Computed values

Tb2Ni3Si5 (Ibam) by DFT-r2SCAN -> mean Bader charge (Tb) 1.56 e, mean Bader charge (Ni) -0.80 e, mean Bader charge (Si) -0.14 e
HfNi₂P₂ (P-3m1) by DFT-r2SCAN -> mean interband ε2 from 800 to 2500 nm 21
BaMgZn (P-62m) by DFT-r2SCAN -> resistivity times mean free path along worst axis 28.3 ×10⁻¹⁶ Ω m²
Pt3CuBe2 (P4/mmm) by DFT-r2SCAN -> interband ε2 (0.5 eV) 32, interband ε2 (0.75 eV) 28, interband ε2 (1 eV) 26, interband ε2 (1.25 eV) 23, interband ε2 (1.5 eV) 21, interband ε2 (2 eV) 20
SrAu₂F₈ (I-4) by DFT-r2SCAN -> energy above hull 0.0 meV/atom, cohesive energy 3.51 eV/atom, density 6.30 g/cm³, formation energy with spin-orbit coupling -2.106 eV/atom
CaP₁₅ (P-1) by r2SCAN+rVV10 (remark: metallic, and in good metals electrons carry most of the heat) -> bulk over shear modulus 1.58, longitudinal sound speed 4.84 km/s, transverse sound speed 2.84 km/s, mean sound speed 3.15 km/s, Debye temperature 343 K, minimum lattice thermal conductivity 0.78 W/(m K)
Tb₂AuAl₆Si₄ (R-3m) by DFT-r2SCAN -> interband ε2 (0.5 eV) 18, interband ε2 (0.75 eV) 20, interband ε2 (1 eV) 15, interband ε2 (1.25 eV) 13, interband ε2 (1.5 eV) 17, interband ε2 (2 eV) 21
MnIn3Cl5 (I4/mcm) by r2SCAN+U+rVV10 -> hole mass (in the ab plane) 0.46 m_e, hole mass (along c) 8.0 m_e
Ca₂MnSb₂ (Cmc2₁) by r2SCAN+rVV10 -> formation energy -0.95 eV per atom
ordered TlI₀.₈Br₀.₂ (Immm) by r2SCAN+rVV10 -> electrons per atom (filled shells, Tl 6s) 2.0, band centre from the valence band top (filled shells, Tl 6s) -4.22 eV, electrons per atom (filled shells, Tl 6p) 0.9, electrons per atom (filled shells, I 5p) 5.2, band centre from the valence band top (filled shells, I 5p) -1.74 eV, electrons per atom (filled shells, Br 4p) 5.4
C40H28N2NiO6 (P-1) by DFT-HSE06 -> calculated band gap 2.11 eV
Na2B29 (Imm2) by DFT-r2SCAN -> nearest neighbours (B–B) 1.59 Å, nearest neighbours (Na–B) 2.49 Å